Formula  System  Method  Remark  ⁹¹Zr Fermi contact term A$_{iso}$ [MHz]
m-ZrO$_2$  gold atom occupying a zirconium lattice site, charge -2, spin 1/2, about C1 symmetry, nucleus: Zr with 7 O at 2.00 to 2.28 Å, 3.67 Å from the atom with the most spin  PBEsol on HSE06 geometries  hardly checked against measurements for such a metal; the isotropic part is numerically unsure by about 3 MHz; the isotropic part lacks core polarization  -7.33